We ran r²SCAN on NiAs-type PtSn and found that its density of states within about 0.2 eV of the Fermi level is 0.350 states/eV per atom and its mean Fermi velocity is 10.15 10⁵ m/s.